formula  symmetry  theory  computed band gap [eV]
KSrTe4  P4/nbm, #125  r²SCAN  0.00